Relaxed structures from a DFT study of an adlayer of CH3 on Al/Cu-terminated η2-CuAl(001) (axes b < c < a)

They can include metastable forms and reference structures, such as a clean host or a free molecule. Learned potentials proposed many of the starting structures, and made any amorphous part.

A slab (Al60C7Cu55H21), relaxed in rev-vdW-DF2 with the first 80 atoms held:
143
Lattice="11.861 0 0 -5.7262 10.3872 0 0 0 27.5" pbc="T T F"
Al 3.222 1.439 6
Cu 5.719 1.651 6.026
Al -0.295 3.516 6
Cu 2.202 3.728 6.026
Al 8.048 5.594 6
Cu -1.315 5.806 6.026
Al 4.531 7.671 6
Cu 7.028 7.883 6.026
Al 1.013 9.749 6
Cu 3.511 9.961 6.026
Al 8.217 1.863 6.053
Al 4.699 3.94 6.053
Al 1.182 6.018 6.053
Al -2.335 8.095 6.053
Al 6.008 10.173 6.053
Cu 1.074 1.818 7.314
Cu 9.417 3.895 7.314
Cu 5.9 5.973 7.314
Cu 2.382 8.05 7.314
Cu -1.135 10.128 7.314
Cu 10.333 1.429 7.399
Cu 6.815 3.507 7.399
Cu 3.298 5.584 7.399
Cu -0.219 7.662 7.399
Cu -3.737 9.739 7.399
Al 5.745 1.694 8.638
Al 2.228 3.772 8.638
Al -1.29 5.849 8.638
Al 7.054 7.926 8.638
Al 3.536 10.004 8.638
Al 2.954 0.985 8.86
Al -0.563 3.063 8.86
Al 7.78 5.14 8.86
Al 4.263 7.217 8.86
Al 0.745 9.295 8.86
Al 0.163 0.276 9.083
Al 8.507 2.353 9.083
Al 4.989 4.431 9.083
Al 1.472 6.508 9.083
Al -2.046 8.586 9.083
Cu 7.436 0.541 10.321
Cu 3.919 2.618 10.321
Cu 0.401 4.696 10.321
Cu -3.116 6.773 10.321
Cu 5.227 8.851 10.321
Cu 4.834 0.152 10.406
Cu 1.317 2.229 10.406
Cu -2.201 4.307 10.406
Cu 6.143 6.384 10.406
Cu 2.625 8.462 10.406
Al 9.552 0.107 11.668
Cu 0.189 0.319 11.694
Al 2.686 0.531 11.72
Al 6.035 2.185 11.668
Cu 8.532 2.397 11.694
Al -0.832 2.608 11.72
Al 2.517 4.262 11.668
Cu 5.015 4.474 11.694
Al 7.512 4.686 11.72
Al -1 6.34 11.668
Cu 1.497 6.551 11.694
Al 3.995 6.763 11.72
Al -4.518 8.417 11.668
Cu -2.02 8.629 11.694
Al 0.477 8.841 11.72
Cu 7.404 0.486 12.982
Cu 3.886 2.564 12.982
Cu 0.369 4.641 12.982
Cu -3.148 6.718 12.982
Cu 5.195 8.796 12.982
Cu 4.802 0.097 13.067
Cu 1.284 2.175 13.067
Cu -2.233 4.252 13.067
Cu 6.111 6.33 13.067
Cu 2.593 8.407 13.067
Al 0.214 0.362 14.305
Al 8.557 2.44 14.305
Al 5.04 4.517 14.305
Al 1.523 6.595 14.305
Al -1.995 8.672 14.305
Al 2.941 0.964 14.64
Al 5.732 1.679 14.645
Al -0.58 3.064 14.645
Al 2.221 3.753 14.645
Al -1.285 5.865 14.625
Al 7.079 7.969 14.613
Al 0.755 9.281 14.645
Al 3.549 10.015 14.625
Al 7.785 5.178 14.682
Al 4.294 7.24 14.682
Cu 6.759 3.371 16.006
Cu 3.206 5.47 16.006
Cu 7.719 1.001 16.137
Cu 10.321 1.255 16.057
Cu 4.198 3.092 16.138
Cu 0.668 5.166 16.139
Cu -0.366 7.567 16.057
Cu -3.814 9.608 16.102
Cu -2.863 7.223 16.178
Cu 5.5 9.29 16.178
Cu 3.066 1.173 17.05
Al 9.047 3.111 17.042
Al 5.461 5.23 17.034
Al 1.875 7.346 17.044
Cu -0.312 3.16 17.054
Cu 7.926 5.281 17.138
Cu 4.315 7.413 17.138
Cu 0.71 9.562 17.053
Al 0.564 0.835 17.615
Al 5.583 1.5 17.644
Al 2.136 3.536 17.644
Al -1.398 5.571 17.623
Al 6.902 7.669 17.645
Al -1.75 9.206 17.615
Al 3.345 9.776 17.623
C 5.921 2.07 19.517
C 2.476 4.106 19.517
C 0.422 0.745 19.598
C -1.042 5.677 19.573
C 6.906 7.68 19.632
C -1.758 9.034 19.598
C 3.264 10.149 19.571
H 7 2.078 19.739
H 5.527 3.08 19.707
H 3.542 4.328 19.683
H 9.321 0.779 19.831
H 1.898 5.009 19.765
H -0.307 6.452 19.838
H -0.647 4.702 19.904
H 2.218 10.034 19.901
H 1.434 0.719 20.035
H -0.069 1.666 19.956
H 7.39 6.754 19.985
H 5.86 7.659 19.983
H -2.246 8.133 19.985
H -0.713 9.037 19.954
H -2.258 9.914 20.037
H 5.994 10.275 19.986
H -1.968 5.874 20.136
H -4.45 8.535 20.097
H 3.877 9.432 20.14
H 5.435 1.379 20.224
H 2.182 3.311 20.222

A slab (Al60C7Cu55H21), relaxed in rev-vdW-DF2 with the first 80 atoms held:
143
Lattice="11.861 0 0 -5.7262 10.3872 0 0 0 27.5" pbc="T T F"
Al 3.222 1.439 6
Cu 5.719 1.651 6.026
Al -0.295 3.516 6
Cu 2.202 3.728 6.026
Al 8.048 5.594 6
Cu -1.315 5.806 6.026
Al 4.531 7.671 6
Cu 7.028 7.883 6.026
Al 1.013 9.749 6
Cu 3.511 9.961 6.026
Al 8.217 1.863 6.053
Al 4.699 3.94 6.053
Al 1.182 6.018 6.053
Al -2.335 8.095 6.053
Al 6.008 10.173 6.053
Cu 1.074 1.818 7.314
Cu 9.417 3.895 7.314
Cu 5.9 5.973 7.314
Cu 2.382 8.05 7.314
Cu -1.135 10.128 7.314
Cu 10.333 1.429 7.399
Cu 6.815 3.507 7.399
Cu 3.298 5.584 7.399
Cu -0.219 7.662 7.399
Cu -3.737 9.739 7.399
Al 5.745 1.694 8.638
Al 2.228 3.772 8.638
Al -1.29 5.849 8.638
Al 7.054 7.926 8.638
Al 3.536 10.004 8.638
Al 2.954 0.985 8.86
Al -0.563 3.063 8.86
Al 7.78 5.14 8.86
Al 4.263 7.217 8.86
Al 0.745 9.295 8.86
Al 0.163 0.276 9.083
Al 8.507 2.353 9.083
Al 4.989 4.431 9.083
Al 1.472 6.508 9.083
Al -2.046 8.586 9.083
Cu 7.436 0.541 10.321
Cu 3.919 2.618 10.321
Cu 0.401 4.696 10.321
Cu -3.116 6.773 10.321
Cu 5.227 8.851 10.321
Cu 4.834 0.152 10.406
Cu 1.317 2.229 10.406
Cu -2.201 4.307 10.406
Cu 6.143 6.384 10.406
Cu 2.625 8.462 10.406
Al 9.552 0.107 11.668
Cu 0.189 0.319 11.694
Al 2.686 0.531 11.72
Al 6.035 2.185 11.668
Cu 8.532 2.397 11.694
Al -0.832 2.608 11.72
Al 2.517 4.262 11.668
Cu 5.015 4.474 11.694
Al 7.512 4.686 11.72
Al -1 6.34 11.668
Cu 1.497 6.551 11.694
Al 3.995 6.763 11.72
Al -4.518 8.417 11.668
Cu -2.02 8.629 11.694
Al 0.477 8.841 11.72
Cu 7.404 0.486 12.982
Cu 3.886 2.564 12.982
Cu 0.369 4.641 12.982
Cu -3.148 6.718 12.982
Cu 5.195 8.796 12.982
Cu 4.802 0.097 13.067
Cu 1.284 2.175 13.067
Cu -2.233 4.252 13.067
Cu 6.111 6.33 13.067
Cu 2.593 8.407 13.067
Al 0.214 0.362 14.305
Al 8.557 2.44 14.305
Al 5.04 4.517 14.305
Al 1.523 6.595 14.305
Al -1.995 8.672 14.305
Al 2.964 0.972 14.645
Al 5.757 1.706 14.625
Al -0.576 3.041 14.64
Al 2.215 3.757 14.645
Al 7.764 5.141 14.645
Al -1.296 5.83 14.645
Al 7.057 7.943 14.626
Al 3.562 10.046 14.613
Al 4.268 7.255 14.682
Al 0.776 9.317 14.681
Cu 3.242 5.449 16.006
Cu -0.311 7.547 16.006
Cu 10.255 1.298 16.102
Cu 4.202 3.08 16.141
Cu 6.803 3.333 16.057
Cu 0.68 5.169 16.138
Cu -2.85 7.243 16.137
Cu -3.884 9.645 16.057
Cu 7.708 0.98 16.178
Cu 5.48 9.301 16.179
Cu -0.456 3.253 17.049
Al 5.527 5.187 17.046
Al 1.943 7.307 17.034
Al -1.642 9.426 17.04
Cu 2.917 1.253 17.054
Cu 8.03 5.238 17.053
Cu 4.409 7.358 17.138
Cu 0.799 9.49 17.137
Al 0.459 0.898 17.616
Al 5.554 1.466 17.622
Al 8.906 2.912 17.615
Al 2.064 3.578 17.643
Al -1.383 5.615 17.644
Al 6.947 7.649 17.624
Al 3.385 9.747 17.645
C 2.386 4.156 19.517
C -1.053 6.184 19.519
C 0.446 0.733 19.599
C 5.479 1.818 19.574
C 8.758 2.825 19.598
H 2.187 5.232 19.646
C 7.322 7.76 19.57
C 3.395 9.754 19.632
H 0.025 6.212 19.745
H -1.469 7.186 19.708
H 5.789 2.839 19.844
H 3.429 3.967 19.815
H -3.811 8.546 19.825
H 4.438 1.675 19.91
H 7.736 6.792 19.898
H 1.488 0.763 19.959
H -0.078 1.6 20.033
H 8.216 1.955 19.987
H 9.769 2.828 20.038
H 8.242 3.734 19.951
H 3.883 8.828 19.981
H 2.35 9.729 19.987
H 6.113 10.207 19.986
H 9.625 0.221 20.097
H 6.111 1.109 20.131
H 6.401 7.945 20.144
H 1.731 3.604 20.21
H -1.527 5.482 20.224

A slab (Al60C7Cu55H21), relaxed in rev-vdW-DF2 with the first 80 atoms held:
143
Lattice="11.861 0 0 -5.7262 10.3872 0 0 0 27.5" pbc="T T F"
Al 3.222 1.439 6
Cu 5.719 1.651 6.026
Al -0.295 3.516 6
Cu 2.202 3.728 6.026
Al 8.048 5.594 6
Cu -1.315 5.806 6.026
Al 4.531 7.671 6
Cu 7.028 7.883 6.026
Al 1.013 9.749 6
Cu 3.511 9.961 6.026
Al 8.217 1.863 6.053
Al 4.699 3.94 6.053
Al 1.182 6.018 6.053
Al -2.335 8.095 6.053
Al 6.008 10.173 6.053
Cu 1.074 1.818 7.314
Cu 9.417 3.895 7.314
Cu 5.9 5.973 7.314
Cu 2.382 8.05 7.314
Cu -1.135 10.128 7.314
Cu 10.333 1.429 7.399
Cu 6.815 3.507 7.399
Cu 3.298 5.584 7.399
Cu -0.219 7.662 7.399
Cu -3.737 9.739 7.399
Al 5.745 1.694 8.638
Al 2.228 3.772 8.638
Al -1.29 5.849 8.638
Al 7.054 7.926 8.638
Al 3.536 10.004 8.638
Al 2.954 0.985 8.86
Al -0.563 3.063 8.86
Al 7.78 5.14 8.86
Al 4.263 7.217 8.86
Al 0.745 9.295 8.86
Al 0.163 0.276 9.083
Al 8.507 2.353 9.083
Al 4.989 4.431 9.083
Al 1.472 6.508 9.083
Al -2.046 8.586 9.083
Cu 7.436 0.541 10.321
Cu 3.919 2.618 10.321
Cu 0.401 4.696 10.321
Cu -3.116 6.773 10.321
Cu 5.227 8.851 10.321
Cu 4.834 0.152 10.406
Cu 1.317 2.229 10.406
Cu -2.201 4.307 10.406
Cu 6.143 6.384 10.406
Cu 2.625 8.462 10.406
Al 9.552 0.107 11.668
Cu 0.189 0.319 11.694
Al 2.686 0.531 11.72
Al 6.035 2.185 11.668
Cu 8.532 2.397 11.694
Al -0.832 2.608 11.72
Al 2.517 4.262 11.668
Cu 5.015 4.474 11.694
Al 7.512 4.686 11.72
Al -1 6.34 11.668
Cu 1.497 6.551 11.694
Al 3.995 6.763 11.72
Al -4.518 8.417 11.668
Cu -2.02 8.629 11.694
Al 0.477 8.841 11.72
Cu 7.404 0.486 12.982
Cu 3.886 2.564 12.982
Cu 0.369 4.641 12.982
Cu -3.148 6.718 12.982
Cu 5.195 8.796 12.982
Cu 4.802 0.097 13.067
Cu 1.284 2.175 13.067
Cu -2.233 4.252 13.067
Cu 6.111 6.33 13.067
Cu 2.593 8.407 13.067
Al 0.214 0.362 14.305
Al 8.557 2.44 14.305
Al 5.04 4.517 14.305
Al 1.523 6.595 14.305
Al -1.995 8.672 14.305
Al 2.938 0.989 14.65
Al 5.739 1.683 14.634
Al 2.224 3.79 14.629
Al -1.268 5.857 14.625
Al 7.05 7.949 14.626
Al 0.756 9.283 14.65
Al 3.554 10.009 14.629
Al -0.559 3.07 14.665
Al 7.791 5.159 14.661
Al 4.267 7.224 14.665
Cu 6.738 3.376 16.008
Cu 7.715 0.998 16.13
Cu 10.307 1.272 16.051
Cu 4.184 3.083 16.13
Cu 3.172 5.486 16.052
Cu -2.852 7.221 16.139
Cu -0.267 7.511 16.057
Cu -3.845 9.624 16.057
Cu 0.671 5.158 16.186
Cu 5.502 9.31 16.187
Al 9.012 3.12 17.043
Al 5.417 5.244 17.043
Cu 3.044 1.175 17.069
Cu -0.377 3.194 17.091
Cu 7.877 5.304 17.103
Cu 4.287 7.444 17.091
Al -1.591 9.356 17.073
Cu 0.868 9.466 17.069
Al 0.532 0.865 17.596
Al 5.605 1.456 17.612
Al 2.113 3.524 17.639
Al -1.435 5.591 17.623
Al 1.808 7.116 17.597
Al 6.898 7.674 17.623
Al 3.375 9.785 17.64
C 5.923 1.996 19.495
C 0.5 0.736 19.583
C 2.532 3.725 19.573
C -1.461 5.873 19.587
C 1.711 7.029 19.583
C 7.162 7.788 19.586
C 3.348 10.247 19.574
H 7.001 2.062 19.71
H 5.47 2.978 19.706
H 9.45 0.875 19.773
H 3.239 4.545 19.772
H 2.982 2.787 19.934
H -1.242 6.91 19.883
H -3.899 8.485 19.88
H 2.309 10.188 19.936
H 1.533 0.644 19.958
H 0.082 1.672 19.99
H -2.466 5.617 19.959
H 1.265 6.111 19.982
H 7.427 6.786 19.959
H 2.731 7.121 19.991
H 1.127 7.886 19.956
H 6.051 10.286 19.98
H -0.74 5.21 20.089
H 6.233 8.097 20.091
H 5.483 1.265 20.193
H 1.622 3.905 20.166
H 3.946 9.537 20.166

A slab (Al60C7Cu55H21), relaxed in rev-vdW-DF2 with the first 80 atoms held:
143
Lattice="11.861 0 0 -5.7262 10.3872 0 0 0 27.5" pbc="T T F"
Al 3.222 1.439 6
Cu 5.719 1.651 6.026
Al -0.295 3.516 6
Cu 2.202 3.728 6.026
Al 8.048 5.594 6
Cu -1.315 5.806 6.026
Al 4.531 7.671 6
Cu 7.028 7.883 6.026
Al 1.013 9.749 6
Cu 3.511 9.961 6.026
Al 8.217 1.863 6.053
Al 4.699 3.94 6.053
Al 1.182 6.018 6.053
Al -2.335 8.095 6.053
Al 6.008 10.173 6.053
Cu 1.074 1.818 7.314
Cu 9.417 3.895 7.314
Cu 5.9 5.973 7.314
Cu 2.382 8.05 7.314
Cu -1.135 10.128 7.314
Cu 10.333 1.429 7.399
Cu 6.815 3.507 7.399
Cu 3.298 5.584 7.399
Cu -0.219 7.662 7.399
Cu -3.737 9.739 7.399
Al 5.745 1.694 8.638
Al 2.228 3.772 8.638
Al -1.29 5.849 8.638
Al 7.054 7.926 8.638
Al 3.536 10.004 8.638
Al 2.954 0.985 8.86
Al -0.563 3.063 8.86
Al 7.78 5.14 8.86
Al 4.263 7.217 8.86
Al 0.745 9.295 8.86
Al 0.163 0.276 9.083
Al 8.507 2.353 9.083
Al 4.989 4.431 9.083
Al 1.472 6.508 9.083
Al -2.046 8.586 9.083
Cu 7.436 0.541 10.321
Cu 3.919 2.618 10.321
Cu 0.401 4.696 10.321
Cu -3.116 6.773 10.321
Cu 5.227 8.851 10.321
Cu 4.834 0.152 10.406
Cu 1.317 2.229 10.406
Cu -2.201 4.307 10.406
Cu 6.143 6.384 10.406
Cu 2.625 8.462 10.406
Al 9.552 0.107 11.668
Cu 0.189 0.319 11.694
Al 2.686 0.531 11.72
Al 6.035 2.185 11.668
Cu 8.532 2.397 11.694
Al -0.832 2.608 11.72
Al 2.517 4.262 11.668
Cu 5.015 4.474 11.694
Al 7.512 4.686 11.72
Al -1 6.34 11.668
Cu 1.497 6.551 11.694
Al 3.995 6.763 11.72
Al -4.518 8.417 11.668
Cu -2.02 8.629 11.694
Al 0.477 8.841 11.72
Cu 7.404 0.486 12.982
Cu 3.886 2.564 12.982
Cu 0.369 4.641 12.982
Cu -3.148 6.718 12.982
Cu 5.195 8.796 12.982
Cu 4.802 0.097 13.067
Cu 1.284 2.175 13.067
Cu -2.233 4.252 13.067
Cu 6.111 6.33 13.067
Cu 2.593 8.407 13.067
Al 0.214 0.362 14.305
Al 8.557 2.44 14.305
Al 5.04 4.517 14.305
Al 1.523 6.595 14.305
Al -1.995 8.672 14.305
Al 2.941 0.964 14.64
Al 5.732 1.679 14.645
Al -0.579 3.064 14.645
Al 2.221 3.753 14.645
Al -1.285 5.865 14.626
Al 7.079 7.969 14.613
Al 0.755 9.281 14.645
Al 3.549 10.015 14.626
Al 7.785 5.178 14.682
Al 4.293 7.24 14.682
Cu 6.76 3.371 16.006
Cu 3.207 5.47 16.006
Cu 7.719 1.001 16.137
Cu 10.322 1.255 16.057
Cu 4.199 3.091 16.138
Cu 0.668 5.166 16.14
Cu -0.366 7.567 16.057
Cu -3.814 9.607 16.102
Cu -2.863 7.223 16.178
Cu 5.5 9.29 16.179
Cu 3.067 1.172 17.05
Al 9.048 3.112 17.041
Al 5.462 5.23 17.034
Al 1.875 7.345 17.045
Cu -0.311 3.16 17.054
Cu 7.926 5.281 17.137
Cu 4.315 7.413 17.138
Cu 0.711 9.561 17.053
Al 0.565 0.835 17.616
Al 5.584 1.499 17.644
Al 2.137 3.535 17.644
Al -1.398 5.572 17.622
Al 6.902 7.669 17.645
Al -1.749 9.206 17.615
Al 3.345 9.776 17.623
C 5.923 2.066 19.518
C 2.485 4.101 19.517
C 0.424 0.744 19.599
C -1.046 5.678 19.573
C 6.904 7.68 19.632
C -1.756 9.035 19.598
C 3.262 10.154 19.57
H 7.003 2.148 19.718
H 5.46 3.042 19.732
H 3.536 4.401 19.658
H 9.323 0.783 19.828
H 1.849 4.955 19.796
H -0.305 6.447 19.84
H -0.662 4.7 19.908
H 2.215 10.046 19.899
H 1.437 0.709 20.034
H -0.058 1.669 19.958
H 7.388 6.753 19.986
H 5.858 7.66 19.982
H -2.252 8.139 19.986
H -0.711 9.027 19.952
H -2.246 9.92 20.037
H 5.99 10.278 19.986
H -1.972 5.884 20.133
H -4.453 8.535 20.098
H 3.87 9.435 20.142
H 5.502 1.332 20.225
H 2.271 3.276 20.216

A slab (Al60C10Cu55H30), relaxed in rev-vdW-DF2 with the first 80 atoms held:
155
Lattice="11.861 0 0 -5.7262 10.3872 0 0 0 27.5" pbc="T T F"
Al 3.222 1.439 6
Cu 5.719 1.651 6.026
Al -0.295 3.516 6
Cu 2.202 3.728 6.026
Al 8.048 5.594 6
Cu -1.315 5.806 6.026
Al 4.531 7.671 6
Cu 7.028 7.883 6.026
Al 1.013 9.749 6
Cu 3.511 9.961 6.026
Al 8.217 1.863 6.053
Al 4.699 3.94 6.053
Al 1.182 6.018 6.053
Al -2.335 8.095 6.053
Al 6.008 10.173 6.053
Cu 1.074 1.818 7.314
Cu 9.417 3.895 7.314
Cu 5.9 5.973 7.314
Cu 2.382 8.05 7.314
Cu -1.135 10.128 7.314
Cu 10.333 1.429 7.399
Cu 6.815 3.507 7.399
Cu 3.298 5.584 7.399
Cu -0.219 7.662 7.399
Cu -3.737 9.739 7.399
Al 5.745 1.694 8.638
Al 2.228 3.772 8.638
Al -1.29 5.849 8.638
Al 7.054 7.926 8.638
Al 3.536 10.004 8.638
Al 2.954 0.985 8.86
Al -0.563 3.063 8.86
Al 7.78 5.14 8.86
Al 4.263 7.217 8.86
Al 0.745 9.295 8.86
Al 0.163 0.276 9.083
Al 8.507 2.353 9.083
Al 4.989 4.431 9.083
Al 1.472 6.508 9.083
Al -2.046 8.586 9.083
Cu 7.436 0.541 10.321
Cu 3.919 2.618 10.321
Cu 0.401 4.696 10.321
Cu -3.116 6.773 10.321
Cu 5.227 8.851 10.321
Cu 4.834 0.152 10.406
Cu 1.317 2.229 10.406
Cu -2.201 4.307 10.406
Cu 6.143 6.384 10.406
Cu 2.625 8.462 10.406
Al 9.552 0.107 11.668
Cu 0.189 0.319 11.694
Al 2.686 0.531 11.72
Al 6.035 2.185 11.668
Cu 8.532 2.397 11.694
Al -0.832 2.608 11.72
Al 2.517 4.262 11.668
Cu 5.015 4.474 11.694
Al 7.512 4.686 11.72
Al -1 6.34 11.668
Cu 1.497 6.551 11.694
Al 3.995 6.763 11.72
Al -4.518 8.417 11.668
Cu -2.02 8.629 11.694
Al 0.477 8.841 11.72
Cu 7.404 0.486 12.982
Cu 3.886 2.564 12.982
Cu 0.369 4.641 12.982
Cu -3.148 6.718 12.982
Cu 5.195 8.796 12.982
Cu 4.802 0.097 13.067
Cu 1.284 2.175 13.067
Cu -2.233 4.252 13.067
Cu 6.111 6.33 13.067
Cu 2.593 8.407 13.067
Al 0.214 0.362 14.305
Al 8.557 2.44 14.305
Al 5.04 4.517 14.305
Al 1.523 6.595 14.305
Al -1.995 8.672 14.305
Al 2.945 0.971 14.635
Al 5.752 1.705 14.599
Al -0.572 3.048 14.635
Al 2.234 3.783 14.599
Al 7.771 5.125 14.635
Al -1.283 5.86 14.599
Al 4.254 7.203 14.635
Al 7.06 7.938 14.599
Al 0.737 9.28 14.635
Al 3.543 10.015 14.599
Cu 7.688 0.968 16.113
Cu 10.241 1.273 16.059
Cu 4.171 3.045 16.113
Cu 6.723 3.35 16.059
Cu 0.654 5.123 16.113
Cu 3.206 5.428 16.059
Cu -2.864 7.2 16.113
Cu -0.312 7.505 16.059
Cu 5.48 9.278 16.113
Cu -3.829 9.583 16.059
Cu 3.03 1.113 17.028
Cu -0.488 3.191 17.028
Cu 7.856 5.268 17.028
Cu 4.339 7.346 17.028
Cu 0.821 9.423 17.028
Al 0.487 0.825 17.536
Al 5.568 1.395 17.543
Al 8.831 2.902 17.537
Al 2.051 3.473 17.543
Al 5.314 4.98 17.536
Al -1.466 5.55 17.543
Al 1.796 7.057 17.536
Al 6.877 7.628 17.543
Al -1.721 9.135 17.536
Al 3.36 9.705 17.543
C 0.421 0.712 19.524
C 5.637 1.512 19.528
C 8.764 2.79 19.524
C 2.12 3.59 19.528
C 5.247 4.867 19.524
C -1.397 5.667 19.528
C 1.73 6.944 19.524
C 6.946 7.745 19.528
C -1.788 9.022 19.524
C 3.429 9.822 19.528
H 9.682 0.326 19.88
H 6.144 0.625 19.936
H 1.442 0.697 19.934
H 4.615 1.528 19.935
H -0.086 1.599 19.934
H 8.238 1.9 19.883
H 6.164 2.404 19.88
H 2.627 2.702 19.936
H 9.786 2.773 19.934
H 1.097 3.605 19.935
H 8.258 3.677 19.935
H 4.72 3.977 19.882
H 2.646 4.482 19.881
H -0.891 4.779 19.936
H 6.269 4.85 19.934
H -2.42 5.683 19.935
H 4.741 5.755 19.934
H 1.203 6.054 19.882
H -0.87 6.559 19.881
H 2.751 6.928 19.934
H 7.452 6.856 19.936
H 1.223 7.832 19.934
H 5.924 7.761 19.936
H -2.313 8.131 19.883
H -4.387 8.636 19.88
H 3.935 8.934 19.935
H -0.766 9.006 19.934
H 2.406 9.838 19.935
H -2.295 9.909 19.934
H 6.03 10.209 19.883

A slab (Al60C10Cu55H30), relaxed in rev-vdW-DF2 with the first 80 atoms held:
155
Lattice="11.861 0 0 -5.7262 10.3872 0 0 0 27.5" pbc="T T F"
Al 3.222 1.439 6
Cu 5.719 1.651 6.026
Al -0.295 3.516 6
Cu 2.202 3.728 6.026
Al 8.048 5.594 6
Cu -1.315 5.806 6.026
Al 4.531 7.671 6
Cu 7.028 7.883 6.026
Al 1.013 9.749 6
Cu 3.511 9.961 6.026
Al 8.217 1.863 6.053
Al 4.699 3.94 6.053
Al 1.182 6.018 6.053
Al -2.335 8.095 6.053
Al 6.008 10.173 6.053
Cu 1.074 1.818 7.314
Cu 9.417 3.895 7.314
Cu 5.9 5.973 7.314
Cu 2.382 8.05 7.314
Cu -1.135 10.128 7.314
Cu 10.333 1.429 7.399
Cu 6.815 3.507 7.399
Cu 3.298 5.584 7.399
Cu -0.219 7.662 7.399
Cu -3.737 9.739 7.399
Al 5.745 1.694 8.638
Al 2.228 3.772 8.638
Al -1.29 5.849 8.638
Al 7.054 7.926 8.638
Al 3.536 10.004 8.638
Al 2.954 0.985 8.86
Al -0.563 3.063 8.86
Al 7.78 5.14 8.86
Al 4.263 7.217 8.86
Al 0.745 9.295 8.86
Al 0.163 0.276 9.083
Al 8.507 2.353 9.083
Al 4.989 4.431 9.083
Al 1.472 6.508 9.083
Al -2.046 8.586 9.083
Cu 7.436 0.541 10.321
Cu 3.919 2.618 10.321
Cu 0.401 4.696 10.321
Cu -3.116 6.773 10.321
Cu 5.227 8.851 10.321
Cu 4.834 0.152 10.406
Cu 1.317 2.229 10.406
Cu -2.201 4.307 10.406
Cu 6.143 6.384 10.406
Cu 2.625 8.462 10.406
Al 9.552 0.107 11.668
Cu 0.189 0.319 11.694
Al 2.686 0.531 11.72
Al 6.035 2.185 11.668
Cu 8.532 2.397 11.694
Al -0.832 2.608 11.72
Al 2.517 4.262 11.668
Cu 5.015 4.474 11.694
Al 7.512 4.686 11.72
Al -1 6.34 11.668
Cu 1.497 6.551 11.694
Al 3.995 6.763 11.72
Al -4.518 8.417 11.668
Cu -2.02 8.629 11.694
Al 0.477 8.841 11.72
Cu 7.404 0.486 12.982
Cu 3.886 2.564 12.982
Cu 0.369 4.641 12.982
Cu -3.148 6.718 12.982
Cu 5.195 8.796 12.982
Cu 4.802 0.097 13.067
Cu 1.284 2.175 13.067
Cu -2.233 4.252 13.067
Cu 6.111 6.33 13.067
Cu 2.593 8.407 13.067
Al 0.214 0.362 14.305
Al 8.557 2.44 14.305
Al 5.04 4.517 14.305
Al 1.523 6.595 14.305
Al -1.995 8.672 14.305
Al 2.946 0.971 14.635
Al 5.752 1.706 14.599
Al -0.572 3.049 14.635
Al 2.235 3.783 14.599
Al 7.772 5.126 14.635
Al -1.283 5.861 14.599
Al 4.255 7.203 14.635
Al 7.06 7.938 14.599
Al 0.737 9.281 14.635
Al 3.543 10.016 14.599
Cu 7.689 0.969 16.113
Cu 10.241 1.274 16.059
Cu 4.171 3.046 16.113
Cu 6.724 3.351 16.059
Cu 0.654 5.124 16.113
Cu 3.206 5.429 16.059
Cu -2.863 7.201 16.113
Cu -0.311 7.506 16.059
Cu 5.48 9.279 16.113
Cu -3.829 9.583 16.059
Cu 3.031 1.115 17.03
Cu -0.487 3.192 17.03
Cu 7.857 5.269 17.03
Cu 4.339 7.347 17.03
Cu 0.822 9.425 17.03
Al 0.488 0.827 17.536
Al 5.571 1.399 17.546
Al 8.832 2.904 17.536
Al 2.053 3.476 17.545
Al 5.314 4.981 17.534
Al -1.464 5.554 17.546
Al 1.797 7.059 17.535
Al 6.879 7.63 17.546
Al -1.721 9.136 17.536
Al 3.361 9.708 17.546
C 0.423 0.716 19.523
C 5.638 1.514 19.531
C 8.765 2.793 19.523
C 2.122 3.591 19.53
C 5.248 4.87 19.521
C -1.396 5.668 19.531
C 1.731 6.947 19.522
C 6.947 7.745 19.531
C -1.787 9.025 19.523
C 3.43 9.823 19.531
H 9.682 0.327 19.884
H 6.144 0.625 19.937
H 1.444 0.7 19.933
H 4.615 1.53 19.937
H -0.084 1.603 19.933
H 8.241 1.902 19.882
H 6.166 2.405 19.885
H 2.628 2.702 19.936
H 9.787 2.778 19.933
H 1.099 3.607 19.937
H 8.257 3.679 19.932
H 4.724 3.979 19.88
H 2.649 4.482 19.883
H -0.888 4.78 19.937
H 6.27 4.855 19.931
H -2.418 5.682 19.938
H 4.74 5.756 19.931
H 1.206 6.056 19.881
H -0.87 6.56 19.885
H 2.753 6.931 19.932
H 7.454 6.857 19.937
H 1.223 7.833 19.932
H 5.924 7.759 19.937
H -2.314 8.135 19.882
H -4.389 8.637 19.885
H 3.937 8.935 19.937
H -0.766 9.008 19.933
H 2.407 9.838 19.937
H -2.294 9.912 19.933
H 6.032 10.213 19.882
